{"compound": "Co₂Cu₂InAl", "space_group": "P6̄m2", "method": "DFT-PBEsol", "calculated bandgap energy [eV]": 0.0}